CuCdHgAlS4 (space group No. 82) was studied in DFT (PBEsol), where its mean electron effective mass equals 0.10 electron masses.
Within DFT (r2SCAN), Pd_Pt (site 2 of 3) in RhPt3Zn4 (space group No. 123) (8.33% Pd substitution) is found to have a lattice constant a of 4.275 Å, a lattice constant c of 6.057 Å, a mean distance from the doped site to its 8 nearest neighbours of 2.597 Å and a change in volume per atom of -0.131 %.
the (010) CaAgGe2 surface (space group No. 62) (10.8 Å thin film) was studied in DFT (r2SCAN), where its surface energy equals 0.9 J/m².
Vac_Mn^0 in V3Mn (space group No. 223) (cell size N_atoms = 32) was studied in hybrid DFT (HSE06), where its density of states within about 0.4 eV of the Fermi level equals 0.704 states/eV per atom.
the (11-20) Mg4Ag3Ge surface (space group No. 166) (7.0 Å thin film) was studied in DFT (PBEsol), where its surface energy equals 0.8 J/m².
ordered CsMg0.5Zn0.5TlF4 (space group No. 38) was studied in GAM, where its formation energy equals -2.6 eV per atom.
Ta substituting for Mg in Mg2SiO4 (space group Fd-3m) (1 in 8) was studied in hybrid DFT (HSE06), where its calculated widest gap near the Fermi level equals 4.202 eV, its calculated gap between filled and empty levels equals 1.495 eV and its net spin moment of the cell equals 1 μB. As measured, undoped Mg2SiO4 (forsterite, Pnma) has an optical gap of 7.5 eV (single crystal, onset of absorption, possibly excitonic, band gap may be higher, optical transmission).
UPb2 (space group No. 65) was studied in SevenNet-0 (machine-learned potential), where its volume equals 28 Å³ per atom.
Within DFT (r2SCAN), Si_Ga (site 1 of 2) in ZnGa4GeN6 (space group No. 8) (sublattice concentration 1/12) is found to have a lattice constant a of 5.514 Å, a lattice constant b of 9.557 Å, a lattice constant c of 5.191 Å, a mean distance from the doped site to its 4 nearest neighbours of 1.792 Å and a change in volume per atom of 0.056 %.
O_N (next to 2 Al and 2 Ga) in Ga2Al2NP3 (space group No. 6) (sublattice concentration 1/4) was studied in DFT (r2SCAN), where its lattice constant a equals 7.422 Å, its lattice constant b equals 3.790 Å, its lattice constant c equals 10.32 Å and its change in volume per atom equals 2.491 %.
Hf3C2Si (space group No. 194) was studied in hybrid DFT (HSE06), where its elastic constant C33 equals 353.7 GPa, its elastic constant C44 equals 154.3 GPa and its Poisson's ratio (Hill average) equals 0.206.
the (110) V3Mo2Ru surface (space group No. 123) (6.4 Å thin film) was studied in r2SCAN+SOC, where its calculated band gap equals 0.0 eV.
The (010) surface of V3S4 (space group C2/m) (7.9 Å film) was studied in DFT (PBEsol) (remark: not the ground state), where its net magnetic moment equals 0.4 μB per atom.
The (100) surface of ScGeO (space group P4/nmm) (7.4 Å film) was studied in vdW-DF-C09, where its density of states within about 0.2 eV of the Fermi level equals 0.324 states/eV per atom.
Within TM, Ni_Cu in Ba2AuCuAs2 (space group No. 187) (sublattice concentration 1/4) is found to have a density of states within about 0.4 eV of the Fermi level of 0.253 states/eV per atom.
Within DFT (r2SCAN), Rb_Sr (site 2 of 3) in Sr3Mn2FeO9 (space group No. 156) (sublattice concentration 1/9) is found to have a lattice constant a of 5.391 Å, a lattice constant c of 6.605 Å, a mean distance from the doped site to its 12 nearest neighbours of 2.774 Å and a change in volume per atom of 0.379 %.
Within hybrid DFT (HSE06), Zr2PtPdAl2 (space group No. 38) is found to have a density of states within about 0.4 eV of the Fermi level of 0.493 states/eV per atom.
the (10-10) K2NaBi surface (space group No. 194) (4.9 Å thin film) was studied in HISS, where its calculated smallest direct gap equals 0.662 eV.
Within vdW-DF2, a (10-10) film of Ta2Fe3Co (about 12 Å thick (on the ordered crystal's own axes)) is found to have a work function of 4.6 eV.
Within r2SCAN+D3(BJ), Zr2TiTe6 (space group C2/m) is found to have a lattice constant a of 15.02 Å, a lattice constant b of 3.912 Å, a lattice constant c of 9.516 Å, a density of 6.209 g/cm³, a mean distance to the nearest neighbour of 2.833 Å and a β of the conventional cell of 107.7 °.
Within DFT (r2SCAN), Pb2FeTaO6 (space group I4/m) (remark: not the ground state) is found to have a net magnetic moment of 0.5 μB per atom.
V_B^0 in a sheet of BSe (boron monoselenide) (cell size N_atoms = 36) was studied in HSEsol, where its calculated widest gap near the Fermi level equals 2.280 eV and its calculated gap between filled and empty levels equals 0.000 eV.
Within hybrid DFT (HSE06), the (100) Ta4Rh5 surface (space group No. 139) (8.4 Å thin film) (remark: doubtful: it includes the strain energy of another functional's geometry) is found to have a surface energy of 2.8 J/m².
the (110) Rb2TeSe2 surface (space group No. 36) (12.7 Å thin film) was studied in DFT (r2SCAN), where its ionization potential equals 4.1 eV.